Calculated properties

* Be2IrLi (Fm-3m): r2SCAN current spin polarization (I_maj − I_min)/(I_maj + I_min) 0.0 %, smallest principal plasma frequency 8.09 eV, maximum directional plasma frequency ωp,max 8.09 eV, ρλ figure of merit 8.2 10⁻¹⁶ Ω m², minimum ρλ over the transport axes 8.2 10⁻¹⁶ Ω m², ρλ along the worst axis 8.2 10⁻¹⁶ Ω m²
* Ga2V2TiHf (Amm2): r2SCAN current spin polarization (I_maj − I_min)/(I_maj + I_min) 16 %
* CaIn5N2 (P-3m1): r2SCAN+rVV10 current spin polarization (I_maj − I_min)/(I_maj + I_min) 0.0 %, root-mean-square Fermi speed ⟨v_F²⟩^(1/2) 9.98 10⁵ m/s, smallest principal plasma frequency 0.63 eV, ρλ figure of merit 26.9 10⁻¹⁶ Ω m², minimum ρλ over the transport axes 18.1 10⁻¹⁶ Ω m², ρλ along the worst axis 780.0 10⁻¹⁶ Ω m²
* IrSc3 (Pnma): r2SCAN current spin polarization (I_maj − I_min)/(I_maj + I_min) 0.0 %, smallest principal plasma frequency 1.65 eV, maximum directional plasma frequency ωp,max 1.92 eV, ρλ figure of merit 36.6 10⁻¹⁶ Ω m², minimum ρλ over the transport axes 31.7 10⁻¹⁶ Ω m², ρλ along the worst axis 41.7 10⁻¹⁶ Ω m²
* HfVAl5Si (Pmm2): PBE current spin polarization (I_maj − I_min)/(I_maj + I_min) 0.0 %
* Cu4Na3Se4 (P2/m): r2SCAN+rVV10 current spin polarization (I_maj − I_min)/(I_maj + I_min) 0.0 %
* SnZnK (P63/mmc): r2SCAN+rVV10 current spin polarization (I_maj − I_min)/(I_maj + I_min) -28 %, root-mean-square Fermi speed ⟨v_F²⟩^(1/2) 6.56 10⁵ m/s, smallest principal plasma frequency 1.89 eV, ρλ figure of merit 22.3 10⁻¹⁶ Ω m², minimum ρλ over the transport axes 16.6 10⁻¹⁶ Ω m², ρλ along the worst axis 71.7 10⁻¹⁶ Ω m²
* Ni2Po2I (R-3m): r2SCAN current spin polarization (I_maj − I_min)/(I_maj + I_min) 0.0 %
* Pd3TlPbS2 (R-3m): r2SCAN current spin polarization (I_maj − I_min)/(I_maj + I_min) 0.0 %, smallest principal plasma frequency 2.97 eV, maximum directional plasma frequency ωp,max 3.22 eV, ρλ figure of merit 20.1 10⁻¹⁶ Ω m², minimum ρλ over the transport axes 19.6 10⁻¹⁶ Ω m², ρλ along the worst axis 21.0 10⁻¹⁶ Ω m²
* 1T'-TaTe2 (C2/m): r2SCAN current spin polarization (I_maj − I_min)/(I_maj + I_min) 0.0 %, smallest principal plasma frequency 1.42 eV, maximum directional plasma frequency ωp,max 3.50 eV, ρλ figure of merit 38.6 10⁻¹⁶ Ω m², minimum ρλ over the transport axes 18.7 10⁻¹⁶ Ω m², ρλ along the worst axis 86.3 10⁻¹⁶ Ω m²
* Mo2BC (Cmcm): r2SCAN current spin polarization (I_maj − I_min)/(I_maj + I_min) 0.0 %, smallest principal plasma frequency 3.14 eV, maximum directional plasma frequency ωp,max 5.56 eV, ρλ figure of merit 11.3 10⁻¹⁶ Ω m², minimum ρλ over the transport axes 8.8 10⁻¹⁶ Ω m², ρλ along the worst axis 23.7 10⁻¹⁶ Ω m²
* NaSr2Sn3 (Cmcm): r2SCAN+rVV10 current spin polarization (I_maj − I_min)/(I_maj + I_min) 0.0 %, root-mean-square Fermi speed ⟨v_F²⟩^(1/2) 5.69 10⁵ m/s, smallest principal plasma frequency 0.76 eV, ρλ figure of merit 50.5 10⁻¹⁶ Ω m², minimum ρλ over the transport axes 22.1 10⁻¹⁶ Ω m², ρλ along the worst axis 483.3 10⁻¹⁶ Ω m²
* TmNdSbTe3 (Pmm2): r2SCAN+rVV10 current spin polarization (I_maj − I_min)/(I_maj + I_min) 0.0 %, root-mean-square Fermi speed ⟨v_F²⟩^(1/2) 14.33 10⁵ m/s, smallest principal plasma frequency 0.64 eV, ρλ figure of merit 29.5 10⁻¹⁶ Ω m², minimum ρλ over the transport axes 19.3 10⁻¹⁶ Ω m², maximum directional plasma frequency ωp,max 6.10 eV
* Pt2La2I (P63/mmc): r2SCAN+rVV10 current spin polarization (I_maj − I_min)/(I_maj + I_min) 0.0 %, root-mean-square Fermi speed ⟨v_F²⟩^(1/2) 2.50 10⁵ m/s, smallest principal plasma frequency 2.18 eV, ρλ figure of merit 20.6 10⁻¹⁶ Ω m², minimum ρλ over the transport axes 17.8 10⁻¹⁶ Ω m², ρλ along the worst axis 30.0 10⁻¹⁶ Ω m²
* PtNb3 (Cm): r2SCAN current spin polarization (I_maj − I_min)/(I_maj + I_min) 0.0 %, smallest principal plasma frequency 1.82 eV, maximum directional plasma frequency ωp,max 2.45 eV, ρλ figure of merit 24.1 10⁻¹⁶ Ω m², minimum ρλ over the transport axes 18.5 10⁻¹⁶ Ω m², ρλ along the worst axis 28.8 10⁻¹⁶ Ω m²
* Th2CuTe6 (Pm): r2SCAN+rVV10 current spin polarization (I_maj − I_min)/(I_maj + I_min) 0.0 %, root-mean-square Fermi speed ⟨v_F²⟩^(1/2) 12.82 10⁵ m/s, smallest principal plasma frequency 0.25 eV, ρλ figure of merit 44.0 10⁻¹⁶ Ω m², minimum ρλ over the transport axes 14.7 10⁻¹⁶ Ω m², ħω_p (max) 6.54 eV